According to PET-MAD-S 1.6 (machine-learned potential), GaGeSb (space group P-3m1) has a minimum optical phonon frequency ω_min at the Γ point (imaginary modes negative) of 43.54 1/cm.
According to SevenNet-0 (machine-learned potential), TlNbO4 (space group P2/c) has a minimum optical phonon frequency ω_min at the Γ point (imaginary modes negative) of 68.70 1/cm.
At the PET-MAD-S 1.6+D3(BJ) (machine-learned potential) level, C7H5AtO2 (space group P21, No. 4) shows a minimum optical phonon frequency ω_min at the Γ point (imaginary modes negative) of 24.05 1/cm.
At the r2SCAN level, CaLaMn4Ge4 (space group P4/mmm, No. 123) (remark: doubtful) shows a minimum optical phonon frequency ω_min at the Γ point (imaginary modes negative) of 76.01 1/cm.